Calculated properties

r²SCAN with HSE06 band edges gives ZrC on CdS(0001) (remark: this method failed a lab check: a barrier's change between two contacts on one III–V crystal; this method failed a lab check: a barrier's change between two nitrides or other such compounds on Si or Ge) an electron barrier height of 0.05 eV and a hole barrier height of 2.11 eV. a dielectric-dependent hybrid + spin-orbit coupling predicts that the β-Al1.25In0.25Ga0.5O3/β-Ga2O3 heterojunction, coherently strained to (−201)-oriented β-Al1.25In0.25Ga0.5O3 has a conduction band offset ΔEc (positive if lower in β-Al1.25In0.25Ga0.5O3) of -0.765 eV, a calculated energy gap of β-Al1.25In0.25Ga0.5O3 of 6.013 eV and a calculated energy gap of β-Ga2O3 of 5.153 eV. r²SCAN+rVV10 with HSE06 band edges gives the Si3N4(10−10) (β-silicon nitride structure)/Pd(111) interface an electron barrier height of 3.96 eV. r²SCAN+rVV10 predicts that I-42d ZnSiAs2(110) covered by F-43m BeTe(110) has an interfacial separation energy per unit area of 1.39 J/m², a closest atomic contact across the interface of 2.19 angstrom and an interface dipole potential step of -0.20 eV. r²SCAN+rVV10 gives Pm-3m K3OI(100) covered by Fm-3m NdTe(100) (remark: this method failed a lab check: work of separation) a work of separation (WoS) of 1.51 J/m². r²SCAN+rVV10 gives the W-terminated WC(0001) (tungsten carbide type)/Na(110) interface an interfacial cleavage energy of 1.44 J/m², a work of adhesion Wad (at most 2γ_metal) of 0.53 J/m², a Young contact angle θY of 0 ° and an interfacial separation of 2.87 angstrom. HSE06 + spin-orbit coupling predicts that the InGaAs (6.25% In)/InAlP (37.5% In) heterojunction, coherently strained to (001)-oriented GaAs has a conduction band offset ΔEc (positive if lower in In0.0625Ga0.9375As) of 0.119 eV, a valence band offset ΔEv (positive if lower in In0.375Al0.625P) of 0.830 eV, a calculated energy gap of In0.0625Ga0.9375As of 1.191 eV and a calculated energy gap of In0.375Al0.625P of 2.141 eV. r²SCAN with HSE06 band edges predicts that InP3 on H-terminated diamond(001) (remark: this method failed its lab check) has an electron barrier height of 4.93 eV and a hole barrier height of 0.36 eV. r²SCAN+rVV10 gives Aem2 Bi2TeO5(100) covered by Fd-3m Ge(100) a work of separation (WoS) of 0.76 J/m², a minimum distance across the interface d_min of 1.92 angstrom and an interface dipole barrier of 1.38 eV. a dielectric-dependent hybrid + spin-orbit coupling predicts that BaTiO3/CaZrO3 on SrTiO3(001) (remark: this method failed a lab check: barrier for electrons) has a conduction band offset ΔEc (positive if lower in BaTiO3) of 2.198 eV. r²SCAN+rVV10 with HSE06 band edges predicts that the Ima2 Sr2In2O5(100)/R-3m KYS2(10-14) interface has a valence band offset ΔEv (positive if lower in KYS2) of -0.28 eV and a conduction band offset ΔEc (positive if lower in KYS2) of -1.23 eV. HSE06 + spin-orbit coupling gives the AlAs/GaAsSb (50% Sb) heterojunction, coherently strained to (001)-oriented In0.1875Al0.8125As a conduction band offset ΔEc (positive if lower in AlAs) of 0.052 eV, a valence band offset ΔEv (positive if lower in GaAs0.5Sb0.5) of -1.094 eV, a calculated energy gap of AlAs of 1.874 eV and a calculated energy gap of GaAs0.5Sb0.5 of 0.832 eV. r²SCAN+rVV10 predicts that I4mm BaSrTi2O6(100) [perovskite (110)] covered by R-3m Ba3As2O8(01-12) has a work of separation (WoS) of 1.17 J/m², a minimum distance across the interface d_min of 2.46 angstrom and an interface dipole barrier of -0.10 eV. r²SCAN with HSE06 band edges predicts that the ZnTe(001)–NbH2 interface (remark: this method failed its lab check) has an electron barrier height of 0.99 eV and a hole barrier height of 0.97 eV. r2SCAN gives amorphous Ta0.8Al0.2O2.3 on SiGe3 (remark: a learned potential made the glass; this method failed its lab check) a gate dielectric density of 6.375 g cm⁻³ and an optical dielectric constant of the insulator of 3.744. r2SCAN predicts that Si→Sb substitution at the WSi2(110)/Si(111) junction interface (0.49×10¹⁴ atoms/cm²) (remark: a nearly equal site gives another shift; the Fermi level reaches a band edge; an idealized interface; this method failed its lab check) has an electron Schottky barrier height shift, doped minus undoped of -0.15 eV. r²SCAN+rVV10 predicts that the IrSi(010) (MnP type)/Cr(110) interface has an interfacial cleavage energy of 4.55 J/m², a work of adhesion Wad (at most 2γ_metal) of 4.55 J/m², a Young contact angle θY of 63 ° and an interfacial separation of 2.04 angstrom. r²SCAN+rVV10 with HSE06 band edges predicts that the P2/c InTaO4(010)/Pmc2_1 AlInN2(010) [wurtzite (10-10)] interface has a valence band offset ΔEv (positive if lower in AlInN2) of -1.91 eV and a conduction band offset ΔEc (positive if lower in AlInN2) of 0.94 eV. r²SCAN with hybrid band edges gives amorphous Al0.7Ti0.3O1.65 on top of single-layer WS2 (remark: a learned potential made the glass; this method failed its lab check) a conduction band offset ΔEc (positive if lower in WS2) of 0.918 eV and a valence band offset ΔEv (positive if lower in Al0.7Ti0.3O1.65) of 3.051 eV. dielectric-dependent PBE0 gives amorphous Sc0.5Si0.5O1.07N0.46 on 4H-SiC (remark: a learned potential made the glass) a calculated gate dielectric bandgap of 5.624 eV. r²SCAN+rVV10 gives Fd-3m CoAl2O4(100) covered by Fm-3m Cu(100) a minimum distance across the interface d_min of 1.96 angstrom and an interface dipole barrier of -0.93 eV. r²SCAN+rVV10 predicts that I4_1/amd Sn(100) covered by Pm-3m YMg(100) has a work of separation (WoS) of 2.34 J/m², a minimum distance across the interface d_min of 2.97 angstrom and a contact potential difference of -1.04 eV. HSE06 + spin-orbit coupling gives the Al0.875Ga0.125As0.8125Sb0.1875/GaAs heterojunction, coherently strained to (001)-oriented GaAs a conduction band offset ΔEc (positive if lower in Al0.875Ga0.125As0.8125Sb0.1875) of -0.055 eV, a valence band offset ΔEv (positive if lower in GaAs) of -0.152 eV, a calculated energy gap of Al0.875Ga0.125As0.8125Sb0.1875 of 1.511 eV and a calculated energy gap of GaAs of 1.304 eV. r²SCAN with HSE06 band edges gives Zr on top of amorphous SiO2 (remark: a learned potential made the glass; doubtful) a hole barrier height of 5.543 eV. r2SCAN predicts that amorphous Al0.5Y0.5O1.09N0.27 on top of 4H-SiC (remark: a learned potential made the glass) has a gate dielectric density of 4.065 g cm⁻³ and an optical dielectric constant of the insulator of 3.612. r²SCAN+rVV10 with HSE06 band edges predicts that the F-43m GaN(110)/C2/m Ga2O3(100) interface has a valence band offset ΔEv (positive if lower in Ga2O3) of 2.22 eV and a conduction band offset ΔEc (positive if lower in Ga2O3) of 1.06 eV. In the lab, the interface of GaN with Ga2O3 shows a valence band offset of 1.4 eV (GaN's edge is the higher, polycrystalline Ga2O3, by oxidation, XPS Kraut method) and a conduction band offset of 0.3 eV (Ga2O3's edge is the higher, electron-beam evaporated Ga2O3, XPS). r²SCAN+rVV10 with HSE06 band edges gives C2/m Hf2Te(001) on Fm-3m ZrO2(110) (remark: this method failed a lab check: a barrier's change between two metals on one substrate) an electron barrier height of 0.23 eV and a hole barrier height of 4.77 eV. r²SCAN+rVV10 gives C2/m In2Ge2O7(010) covered by I4/mcm Ta2Ni(110) (remark: this method failed a lab check: work of separation) a work of separation (WoS) of 3.62 J/m². r²SCAN+rVV10 gives R-3m MgAl2Se4(0001) on I-42d MgGeP2(110) a work of separation (WoS) of 0.19 J/m², a minimum distance across the interface d_min of 3.57 angstrom and an interface dipole barrier of -0.19 eV. r²SCAN+rVV10 with HSE06 band edges predicts that the Pm-3m Rb3AuO(110)/Pbam Bi2Al4O9(010) interface has a valence band offset ΔEv (positive if lower in Bi2Al4O9) of 2.53 eV and a conduction band offset ΔEc (positive if lower in Bi2Al4O9) of -0.35 eV. r²SCAN+rVV10 with HSE06 band edges predicts that ZrSSe on Mo0.25W0.75Se2 (remark: this method failed a lab check: barrier for holes) has a valence band offset ΔEv (positive if lower in ZrSSe) of 0.927 eV. r²SCAN with hybrid band edges gives amorphous Si0.7Nd0.3O1.85 on top of GaN (remark: a learned potential made the glass; 4f levels left out) a valence band offset ΔEv (positive if lower in Si0.7Nd0.3O1.85) of 1.316 eV.